orthorhombic Sc2MgZrAs4 [Cmmm, no. 65]; r2SCAN meta-GGA; net spin moment: 0.00 μ_B/atom
Föppl-structure Li2O2; r2SCAN meta-GGA; net spin moment: 0.00 μ_B/atom
M'-YTaO4 [P2/c]; r2SCAN meta-GGA; density: 7.53 g/cm³; formation energy ΔEcp relative to the most competing phases: -67 meV/atom; cohesive energy per atom: 7.47 eV per atom [experimental value: YTaO4 (M' monoclinic, P2/c): density 7.55 g/cm³ (lightly doped phosphor)]
NaCl-type HgO; DFT (PBE); density: 12.07 g/cm³; formation energy ΔEcp relative to the most competing phases: 192 meV/atom; cohesive energy per atom: 1.77 eV per atom; electronic density of states at the Fermi level N(EF): 0.36 per eV per atom [experimental value: HgO (Pnma): cohesive energy 401.32 kJ/mol, or 2.0797 eV per atom (enthalpy of atomisation at 298 K); HgO (red, orthorhombic, Pnma): density 11.1 g/cm³ (298 K)]